Computed values

## (11$\bar{2}$0) hexagonal Mo$_3$Ru$_5$ surface (P$\bar{6}$m2, No. 187), 5.5 Å film
DFT (r2SCAN) results
⟨d$_{NN}$⟩: 2.545 Å
vertical distance between the film's topmost and bottommost nuclei: 3.923 Å
smallest interatomic separation: 2.500 Å

## orthorhombic Ta$_6$W$_5$Mo (Immm, No. 71)
DFT (r2SCAN) results
electronic DOS in a window of about ±0.4 eV centered on the Fermi energy: 0.755 states/eV per atom
isotropic shear modulus μ (Hill approximation): 66.70 GPa
VRH Young's modulus: 184.0 GPa
Poisson's ratio from the Hill-averaged bulk and shear moduli: 0.380
longitudinal sound speed in the polycrystalline material: 4.452 km s⁻¹
aggregate shear-wave velocity V$_S$: 1.961 km s⁻¹

## tetragonal PtNi$_8$ (I4/mmm, No. 139)
MEAM (force field) results
C$_{44}$: 131.6 GPa
Poisson's ratio from the Hill-averaged bulk and shear moduli: 0.310
longitudinal sound speed in the polycrystalline material: 5.348 km s⁻¹
aggregate shear-wave velocity V$_S$: 2.807 km s⁻¹
elastic Debye temperature θ$_D$: 415.4 K

## Hf2GaN (P63/mmc), (10-10) surface, 8.3 Å film
DFT (r2SCAN) results
⟨d$_{NN}$⟩: 2.337 Å
vertical distance between the film's topmost and bottommost nuclei: 7.102 Å
smallest interatomic separation: 2.177 Å